Simulation summary

Task: estimate the HSE result for a complex of a carbon-for-oxygen substitution and an aluminum-for-silicon substitution (C<sub>O</sub>–Al<sub>Si</sub>) in α-quartz SiO<sub>2</sub>.
Answer: pair binding energy (Al<sub>Si</sub>[1−] + C<sub>O</sub>[2+] → (Al<sub>Si</sub>–C<sub>O</sub>)[1+], isolated defects minus complex) 2.97 eV

Q: What does HSE give for F on O's site next to Y on Sn's site in alpha-SnO (P4/nmm) (remark: F_O–Y_Sn(0) has rearranged away from the named sites)?
A: The pair binding energy (Fermi energy at mid-gap, isolated defects minus complex) is 0.20 eV.

Q: What does HSE give for a complex of a vacancy on the aluminum sublattice and a magnesium-for-aluminum substitution (V<sub>Al</sub>–Mg<sub>Al</sub>) in rhombohedral AlLaO<sub>3</sub> (remark: a level of Mg_Al–v_Al may be missing)?
A: The pair binding energy (Fermi energy at mid-gap, isolated defects minus complex) is -0.56 eV and the pair binding energy (Fermi energy at the conduction band edge, isolated defects minus complex) is -0.56 eV.

Q: What does HSE give for Nb on Hf's site next to interstitial O in monoclinic HfO2 (P21/c)?
A: The pair binding energy (Fermi level at the host's own trapped hole's level, isolated defects minus complex) is -0.39 eV.

Q: What does PBE0 give for a complex of a fluorine-for-oxygen substitution and a fluorine-for-oxygen substitution (F<sub>O</sub>–F<sub>O</sub>) in zircon (ZrSiO<sub>4</sub>) (remark: the host may rearrange around F_O–F_O(-1); the host may rearrange around F_O(-1))?
A: The pair binding energy (F<sub>O</sub>[1−] + F<sub>O</sub>[0] → (F<sub>O</sub>–F<sub>O</sub>)[1−], isolated defects minus complex) is 0.71 eV.

Task: estimate the PBE0 result for a complex of a strontium-for-zirconium substitution and a chlorine-for-oxygen substitution (Sr<sub>Zr</sub>–Cl<sub>O</sub>) in monoclinic ZrO<sub>2</sub> (P2<sub>1</sub>/c, monoclinic) (remark: the host may rearrange around Cl_O(+3); the host may rearrange around Sr_Zr(0)).
Answer: pair binding energy (Cl<sub>O</sub>[3+] + Sr<sub>Zr</sub>[0] → (Cl<sub>O</sub>–Sr<sub>Zr</sub>)[3+], isolated defects minus complex) 1.05 eV

Task: estimate the PBE0 result for a complex of a hafnium-for-aluminum substitution and a chlorine-for-oxygen substitution (Hf<sub>Al</sub>–Cl<sub>O</sub>) in alpha-Al<sub>2</sub>O<sub>3</sub> (R-3c, rhombohedral).
Answer: pair binding energy (Cl<sub>O</sub>[1+] + Hf<sub>Al</sub>[1+] → (Cl<sub>O</sub>–Hf<sub>Al</sub>)[2+], isolated defects minus complex) -0.48 eV and pair binding energy (Cl<sub>O</sub>[1+] + Hf<sub>Al</sub>[0] → (Cl<sub>O</sub>–Hf<sub>Al</sub>)[1+], isolated defects minus complex) 0.28 eV

Q: What does HSE give for a complex of a vacancy on the oxygen sublattice and a germanium-for-gallium substitution (V<sub>O</sub>–Ge<sub>Ga</sub>) in beta-Ga<sub>2</sub>O<sub>3</sub> (C2/m, monoclinic)?
A: The pair binding energy (Fermi energy at the conduction band edge, isolated defects minus complex) is 0.45 eV and the pair binding energy (neutral pair from neutral constituents, isolated defects minus complex) is 0.42 eV.

Task: estimate the HSE result for interstitial C next to interstitial C in diamond cubic Si (Fd-3m).
Answer: pair binding energy (C<sub>i</sub>[0] + C<sub>i</sub>[0] → (C<sub>i</sub>–C<sub>i</sub>)[0], isolated defects minus complex) 3.27 eV

Q: What does HSE give for an oxygen divacancy (V<sub>O</sub>–V<sub>O</sub>) in quartz-type GeO<sub>2</sub>?
A: The pair binding energy (V<sub>O</sub>[0] + V<sub>O</sub>[0] + e⁻ → (V<sub>O</sub>–V<sub>O</sub>)[1−], isolated defects minus complex) is 0.39 eV and the pair binding energy (V<sub>O</sub>[0] + V<sub>O</sub>[0] + 2 e⁻ → (V<sub>O</sub>–V<sub>O</sub>)[2−], isolated defects minus complex) is 0.46 eV.

Task: estimate the r²SCAN result for C on N's site next to a vacancy of N in h-BN (P63/mmc).
Answer: pair binding energy (C<sub>N</sub>[0] + V<sub>N</sub>[1+] → (C<sub>N</sub>–V<sub>N</sub>)[1+], isolated defects minus complex) 0.29 eV